tetragonal BaPbSn2O6 [P4/mmm, No. 123] (uniaxial strain ∥ [100]: +1%) was studied in SevenNet-l3i5 (machine-learned potential), where its V/N equals 14.5 Å3/atom.